Formula  Symmetry  Case  Method  Calculated band-gap energy [eV]
Sb4SeTe5  Imm2  at 3 GPa  r2SCAN-L  0.00
Ba3CaRu2O9  P-3m1  -  SCAN  0.00